NbCo2 (P63/mmc) by r2SCAN-L -> magnetization M 0.47 μB/atom
ScNb2O6 (P21/c) by r²SCAN -> formation enthalpy -3.18 eV atom⁻¹
Rb3TcH6 (Fm-3m) by AM05 -> polycrystalline longitudinal sound velocity 3.417 km/s, v_t (polycrystal) 1.981 km/s, θ_D^el 251.3 K
Mn2MoN (P-6m2) by r2SCAN+rVV10 (remark: doubtful: it includes the strain energy of another functional's geometry) -> formation enthalpy -0.08 eV atom⁻¹
ZrNiAs (Cmcm), (001)-plane biaxial strain: +0.8% by DFT-LDA -> DOS within ~0.2 eV of E_F 0.830 states/eV per atom
Al2Ga2S5Se (C2) by PET-OMat-S+D3(BJ) (machine-learned potential) (remark: without LO-TO splitting) -> ω_max(Γ) 400 cm^-1
Sc5Cu4Al (P4/mmm), uniaxial strain ε = +4.5% along [100] by GGA-PBEsol -> DOS within ~0.2 eV of E_F 0.717 states/eV per atom, strain energy 7.756 meV per atom, uniaxial stress (+ tensile, − compressive) 3.116 GPa
indium selenobromide (P63mc) by vdW-DF3-opt2 -> formation enthalpy -0.77 eV atom⁻¹
RhCoRu2Ni2 (Cm), P = 16 GPa by MS-PBEl -> calculated E_g 0.00 eV
Ag2TlInS4 (I-4) by HSE -> calculated E_g 0.89 eV
La4NiPdSn8 (Cm) by MACE-MPA-0 (machine-learned potential) -> G_H 34.37 GPa, Young's modulus (Voigt–Reuss–Hill average) 87.75 GPa, isotropic Poisson ratio (VRH) 0.277, polycrystalline longitudinal sound velocity 3.890 km/s, v_t (polycrystal) 2.162 km/s, θ_D^el 239.1 K
RuAg6Pd2 (Immm) by r²SCAN (remark: doubtful) -> DOS within ~0.2 eV of E_F 0.501 states/eV per atom, maximum atom-resolved spin moment 2.045 μB
Nb2Cr4Mo3 (P-3m1) by r²SCAN -> DOS within ~0.2 eV of E_F 0.492 states/eV per atom
Ti3Ir2NiIn2Si (Ama2) by HSE (remark: doubtful: it includes the strain energy of another functional's geometry) -> ΔE relative to the Amm2 configuration 38.27 meV per atom
V2MoO6 (P-31m), on the lattice of Ta2MoO6 by r²SCAN -> mean nearest-neighbour distance 2.059 Å, ⟨d⟩ from the V site to its 6 NNs 2.060 Å
Ni4Au3 (I4/mmm), FM state by HSE (remark: doubtful: it includes the strain energy of another functional's geometry) -> formation enthalpy -0.01 eV atom⁻¹